Computed values

Calculations on diffusion of the O self-interstitial along the (-111) twin boundary in monoclinic ZrO2 (q = -2) with DD-PBE0 (remark: not checked against measurements; no finite-size charge correction; the two grains differ in potential) yield a migration barrier along [101] of 1.39 eV, an Em (in-plane, ⊥ [101]) of 1.39 eV and a migration barrier along the easiest direction, referenced to bulk of 1.17 eV.